crystal; space group; system; functional; calculated band gap [eV]
GaAl2P3; P3m1, #156; -; PBE0@PBE; 2.89
(101) Na2Zn surface; I4/mcm, #140; 9.0 Å thick; PBE; 0.00
(11-20) PbCdSSe surface; R3m, #160; 8.1 Å thick; LDA; 1.37
NaHS; -; (100) slab, ~11 Å thick, indexed on the ordered crystal's axes; LDA+SOC; 2.82